Simulation summary

1. wurtzite-type AlN with strontium substituted on 4.17% and germanium on 4.17% of the cation sites, stress-free, one quasi-random Al44Sr2Ge2N48 cell, single domain: DFT (r2SCAN) (remark: not checked against measurements) elastic constant C11 368 GPa, elastic constant C12 132 GPa, elastic constant C13 105 GPa, elastic constant C33 357 GPa, elastic constant C44 110 GPa